Computed values

[PBEsol+SOC] Cu2Co8In5Ga [I4/mmm, No. 139]: calculated bandgap energy = 0.00 eV
[optB86b-vdW] monoclinic InSe [C2/m]: calculated bandgap energy = 0.94 eV [lab value: InSe (phase not stated): band gap = 1.3 eV (298 K, direct, bulk)]
[GGA-PBEsol] MgHgZnTe3 [Imm2]: calculated bandgap energy = 0.67 eV
[SCAN] MgAu2SiTe4 [I-42m, No. 121] (remark: doubtful: the gap is so narrow that the bands may be crossed or inverted): calculated bandgap energy = 0.04 eV
[MS0] Al7NSb6 [I-4m2]: calculated bandgap energy = 0.55 eV
[AM05] Pt2In3 [P-3m1, No. 164]: calculated bandgap energy = 0.00 eV
[rMS-RPBEl] La2Pt8P [Amm2], +0.8% uniaxial strain along [100]: calculated bandgap energy = 0.00 eV
[HSE] C5FeTe5 [C2/c, No. 15]: calculated bandgap energy = 1.03 eV